Calculated properties

Calculations on tetragonal K₄NaAl₅Te₁₀ (I4̄) (pair: K Na) with a learned potential, in random cells that it relaxed and DFT didn't yield an ordering energy by a learned potential, in cells that it relaxed and DFT didn't of 0.0 meV per atom.